amorphous SiO<sub>2</sub> with a surface OH density of 4.1 nm⁻², C atom (in a molecule with no bond to the surface; bonded to 2 H, N and C) of intact adsorbed BuNH2, at a coverage of 0.69/nm²
functional: HSE06 ΔSCF on r2SCAN+rVV10 geometries
remark: its lab check passed, but had no case like this; one small patch, and a learned potential made the glass; the surface is metastable, as it has a lower form
C 1s XPS peak position on a binding-energy scale zeroed at the adsorbate-free surface's vacuum level and calibrated with one measured line: 291.40 eV